First-principles data

| Formula | Symmetry | System | Functional | Remark | Result |
|---|---|---|---|---|---|
| gold | Fm-3m | Zn substituting for Au at the (111) coherent twin boundary, relative to the bulk site | RPBE on rescaled r²SCAN geometries (VASP) | not checked against measurements | relative energy of the site with local hexagonal stacking at a distance of 0.0 Å from the middle of the fault -0.011 eV; E_seg (cubic stacking, 2.4 Å from the fault midplane) -0.005 eV |
| scandium trialuminide | Pm-3m | Cu substituting for Sc at the (111) coherent twin boundary, mirror-type twin boundary, with respect to the same species on its bulk site | r²SCAN (VASP) | not checked against measurements; the reference site may not be converged | segregation energy at a site with 12 aluminum neighbours, 0.0 Å from the fault centre -0.168 eV; segregation energy at a site with 12 aluminum neighbours, 2.3 Å from the fault centre -0.187 eV; segregation energy at a site with 12 aluminum neighbours, 4.7 Å from the fault centre 0.039 eV |
| ruthenium | P63/mmc | cobalt impurity atom on the (0001) facet, (01-19) vicinal, no reconstruction, terraces averaging 10.5 Å in width separated by alternating A- and B-type steps, for the close-packed A-step with a square microfacet, coverage of one Co per 8.1 Å of step, with respect to Co replacing a first-layer Ru atom in the middle of the terrace | RPBE on rescaled PBEsol geometries | not checked against measurements | relative energy of the solute on a step-edge Ru lattice site -0.22 eV; site energy E_site of an impurity substituting for an outermost-layer Ru atom at the bottom of the step 0.12 eV; site energy as a step-attached adatom (extra Ru atom referenced to the bulk) -0.08 eV; site energy as a terrace adatom (extra Ru atom referenced to the bulk) 0.82 eV |
| iridium | Fm-3m | tungsten impurity atom on the (111) facet, unreconstructed stepped (332) slab, type-B close-packed step edge with a triangular microfacet, terraces 12.5 Å across, 8.1 Å of step per W impurity, with W on an outermost-layer Ir site at the centre of the terrace taken as zero | RPBE on rescaled PBEsol geometries | not checked against measurements | relative energy of the solute on a step-edge Ir lattice site 0.10 eV; site energy E_site of an impurity substituting for an outermost-layer Ir atom at the bottom of the step -0.47 eV; site energy as a step-attached adatom (extra Ir atom referenced to the bulk) 1.15 eV; site energy as a terrace adatom (extra Ir atom referenced to the bulk) 1.99 eV |
| carbon | Fd-3m | substitutional Se on the C site at the (111) intrinsic stacking fault, charge state 0, relative to its bulk site | HSE06 on r²SCAN geometries (VASP) | not checked against measurements; a lower structure may be missing | relative energy of the site with local hexagonal stacking at a distance of 0.3 Å from the middle of the fault -0.706 eV; relative energy of the site with local hexagonal stacking at a distance of 1.8 Å from the middle of the fault -0.422 eV |
| gallium phosphide | F-43m | O substituting for P at the (111) coherent twin boundary, rotation twin, q = +1, ΔE = E(defect at twin) − E(defect in bulk on the polar fault's lower-energy side) | HSE06 on r²SCAN geometries (VASP) | not checked against measurements; uncertain by about 0.005 eV from the potential step across the fault | site energy at 1.2 Å from the fault center toward the cation face (hexagonal stacking) -0.041 eV; segregation energy E_seg (negative if favorable) in locally cubic stacking, 2.0 Å from the fault center on the anion-face side 0.023 eV |
| rhodium metal | Fm-3m | copper impurity atom on the (111) facet, unreconstructed stepped (332) slab, type-B close-packed step edge with a triangular microfacet, terraces 12.3 Å across, 8.0 Å of step per Cu impurity, with Cu on an outermost-layer Rh site at the centre of the terrace taken as zero | GGA-PBEsol | not checked against measurements | relative energy of the solute on a step-edge Rh lattice site -0.26 eV; site energy E_site of an impurity substituting for an outermost-layer Rh atom at the bottom of the step 0.34 eV; site energy as a step-attached adatom (extra Rh atom referenced to the bulk) -0.05 eV; site energy as a terrace adatom (extra Rh atom referenced to the bulk) 0.67 eV |